Computed values

crystal  symmetry  case  theory  E_f [eV/atom]
AuInTe2  I-42d  -  DFT (r2SCAN)  -0.29
Cu2MgSnSe4  I-4  -  DFT (r2SCAN)  -0.62
NiGe(BO3)2  No. 148  -  r²SCAN+U  -2.17
RbCuZrS3  Cmcm  no spin  DFT (r2SCAN)  -1.50
PbMg(CO3)2  R-3  -  r²SCAN+rVV10  -1.90
Li3PaO4  I4/mmm  -  hybrid DFT (HSE06)  -2.81
MgNiGe2O6  No. 146  -  r²SCAN+U  -2.05
Na6SrBr8  No. 225  -  DFT (r2SCAN)  -1.91
YMoN3  No. 15  -  DFT (r2SCAN)  -1.12
ilmenite-type LiAsO3  -  -  hybrid DFT (HSE06)  -1.62
CuGa3As2Se2  No. 115  -  r²SCANh  -0.55
Ga2TeS2  No. 109  -  rev-vdW-DF2  -0.58